With LDA, we obtain for a (111)-oriented beta-Co surface (14.0-Å-thick slab) (remark: doubtful: it includes the strain energy of another functional's geometry) a specific surface energy of 2.69 J/m^2. In the lab, Co (Fm-3m) shows a mean surface energy of 2.282 J/m² (high temperature, near melting point).

With r²SCAN, we obtain for a (100)-oriented HgZn₂SSe₂ surface (I4̄m2) (4.0-Å-thick slab) a specific surface energy of 0.27 J/m^2.

With PBEsol, we obtain for P substituting for C in Cs2MnFeC6N6 (I4/mmm) (1 in 12) a ΔE_sub of 0.67 eV.

With PBEsol, we obtain for the (11-20) surface of SrAg2SeTe (P3m1) (6.8 Å film) an ionization potential of 4.30 eV.

With PBEsol, we obtain for Mn₂Fe₁₀CoNi (Amm2) (remark: doubtful) a mean bond length at the Co site for 12-fold coordination of 2.451 angstrom.

With LDA, we obtain for a (001)-oriented film of NiSi (about 11 Å thick, with platinum in place of the outermost nickel) a near-Fermi-level density of states (DOS, window half-width ≈ 0.2 eV) of 0.331 states/eV per atom.

With HSE06, we obtain for Se_Te in Mg₃HgTe₄ (P4̄3m) (site fraction 1/16) a calculated width of the largest electronic gap close to EF of 1.993 eV and a calculated gap between the highest occupied and lowest unoccupied levels of 1.993 eV.

Calculations on Y₂Fe₃Si (P6₃/mmc) with PBEsol yield a bulk modulus of 128 GPa.

With r²SCAN, we obtain for Re_Pt in L12 TiPt₃ (site fraction 1/24) a cell length a of 3.918 angstrom, an average nearest-neighbor distance at the 12-coordinate dopant site of 2.741 angstrom and a ΔV/V (per-atom volumes) of -0.254 %.

With r²SCAN, we obtain for Te_B in c-BP (site fraction 1/27) (remark: doubtful: the moment doesn't fit the electron count, so bands are partly filled on this k-mesh) a total spin magnetic moment of the cell of 0.776 μB and a highest spin moment of any atom of 0.067 μB.

With LDA, we obtain for a (111)-oriented Sc₆Sn₂N surface (Fm3̄m) (10.3-Å-thick slab) an electron work function of 4.02 eV.

With HSE06, we obtain for K_Ba in BaZrSiO₅ (C2/c) (site fraction 1/4) a calculated width of the largest electronic gap close to EF of 5.050 eV, a calculated gap between the highest occupied and lowest unoccupied levels of 0.000 eV, a total spin magnetic moment of the cell of 1 μB and a highest spin moment of any atom of 0.181 μB.

Calculations on a (110)-oriented Ru₂Ir₃Zn surface (P4/mmm) (7.6-Å-thick slab) with PBEsol yield a near-Fermi-level density of states (DOS, window half-width ≈ 0.2 eV) of 1.157 states/eV per atom.

With PBEsol, we obtain for a (001)-oriented HfTi₂Sb surface (Cmcm) (5.9-Å-thick slab) an electron work function of 3.91 eV.

Calculations on a (100)-oriented Pt₄Cu₃Sn surface (I4/mmm) (10.0-Å-thick slab) with PBEsol yield a specific surface energy of 1.89 J/m^2.

Calculations on a (010)-oriented InAl₂As₃ surface (Cc) (6.2-Å-thick slab) with HSE06 yield a calculated minimum vertical band gap of 1.197 eV.